DFT results

| Formula | Case | Functional | Remark | e²qQ/h (⁹¹Zr) [MHz] | Voronoi spin population of the atom [electrons] |
|---|---|---|---|---|---|
| monoclinic O2Zr | C incorporated on the O sublattice paired with N incorporated on the O sublattice (C_O–N_O), charge 0, spin 1/2, on the O site with 4 Zr at a mean 2.21 Å and the O site with 3 Zr at a mean 2.09 Å, about C1 symmetry, nucleus: Zr with 6 O at 2.08 to 2.21 Å and 1 C at 2.46 Å, 3.04 Å from the atom with the most spin | DD-PBE0 on HSE06 geometries | this charge is never the stable one | -25.5 | 0.072 |